{"compound": "HfPdAuAl", "space_group": "F-43m", "system": "treated as non-magnetic", "method": "DFT-r2SCAN", "modulus of rigidity (G) [GPa]": 17.4, "Young modulus [GPa]": 50.3}
{"compound": "Ba3Gd4O9", "space_group": "R32", "method": "DFT-r2SCAN", "modulus of rigidity (G) [GPa]": 44, "Young modulus [GPa]": 117}
{"compound": "Ti5WB9", "space_group": "Cmcm", "method": "DFT-r2SCAN", "modulus of rigidity (G) [GPa]": 247.4, "Young modulus [GPa]": 566}
{"compound": "K3Ti4(CN2)8", "space_group": "P-3m1", "method": "DFT-r2SCAN", "modulus of rigidity (G) [GPa]": 24, "Young modulus [GPa]": 63}
{"compound": "Fe7CoRh6", "space_group": "R-3", "method": "DFT-r2SCAN", "modulus of rigidity (G) [GPa]": 84, "Young modulus [GPa]": 222}
{"compound": "PrCuO3", "space_group": "R-3c", "method": "r²SCAN+U", "modulus of rigidity (G) [GPa]": 86, "Young modulus [GPa]": 224}
{"compound": "Ti4MnC3", "space_group": "P6_3/mmc", "method": "DFT-r2SCAN", "modulus of rigidity (G) [GPa]": 112, "Young modulus [GPa]": 265}
{"compound": "SnS6", "space_group": "P-1", "method": "r²SCAN+rVV10", "modulus of rigidity (G) [GPa]": 7, "Young modulus [GPa]": 18}
{"compound": "Y2Be2[B2O6(OH)](OH)3", "space_group": "P21", "method": "r²SCAN+rVV10", "modulus of rigidity (G) [GPa]": 93, "Young modulus [GPa]": 232}
{"compound": "Ti2CoNi", "space_group": "Pm-3m", "method": "DFT-r2SCAN", "modulus of rigidity (G) [GPa]": 58, "Young modulus [GPa]": 155}
{"compound": "BiGeTe3", "space_group": "R-3", "method": "r²SCAN+rVV10", "modulus of rigidity (G) [GPa]": 14, "Young modulus [GPa]": 35}
{"compound": "Mn5SiB2", "space_group": "I4/mcm", "method": "DFT-r2SCAN", "modulus of rigidity (G) [GPa]": 135, "Young modulus [GPa]": 318}